First-principles data

We ran r2SCAN+rVV10 on PH$_{3}$ adsorbate on non-crystalline InGaZnO$_{4}$ with an areal density of 6.9 OH groups per nm² (molecular adsorbate, areal density 0.86 nm⁻²) (remark: one small patch, and a learned potential made the glass; the surface is metastable, as it has a lower form) and found that its shortest bond length between an P atom of the adsorbate and an Ga atom of the surface is 2.74 Å and its largest Δr(P–H) upon adsorption is -0.013 Å.

We ran r2SCAN+rVV10 on PH$_{3}$ on β-Ga$_{2}$O$_{3}$(010) with a fluorinated surface of 2.9 terminal and 8.7 bridging F per nm² (molecular adsorbate, areal density 0.73 nm⁻²) (remark: the surface is metastable, as it has a lower form; a bond of the surface opens) and found that its shortest bond length between an P atom of the adsorbate and an Ga atom of the surface is 2.36 Å and its largest Δr(P–H) upon adsorption is -0.021 Å.

When PH$_{3}$ adsorbed on a bare GaAs(110) slab (molecular adsorbate, areal density 0.74 nm⁻²) is calculated with r2SCAN+rVV10, the shortest bond length between an P atom of the adsorbate and an Ga atom of the surface is 2.48 Å and the largest Δr(P–H) upon adsorption is -0.012 Å.